First-principles data

[PBEsol] cubic Laves phase ScIr2, r2SCAN structure (remark: the lattice has imaginary phonons at 295 K in one or more functionals): average Fermi velocity = 3.05 ×10⁵ m/s
[r2SCAN] W2OsB2 [Pnnm], r2SCAN structure, axes c < a < b: average Fermi velocity = 3.85 ×10⁵ m/s
[r2SCAN + spin-orbit coupling] Rh5Ga2As [Pbam], r2SCAN structure, axes c < a < b: average Fermi velocity = 2.36 ×10⁵ m/s
[LAK] Mo3Te4 [R-3], r2SCAN structure: average Fermi velocity = 2.26 ×10⁵ m/s
[r2SCAN] Nb5Pd4P4 [I4/m], r2SCAN structure: average Fermi velocity = 3.29 ×10⁵ m/s
[HSE06] SrPdGe3 [I4mm], r2SCAN structure: average Fermi velocity = 9.62 ×10⁵ m/s
[r2SCAN] iridium dioxide [P4_2/mnm], r2SCAN structure: average Fermi velocity = 3.74 ×10⁵ m/s
[LAK] Pt5GaP [P4/mmm], r2SCAN structure (remark: the lattice has imaginary phonons at 295 K in one or more functionals): average Fermi velocity = 6.88 ×10⁵ m/s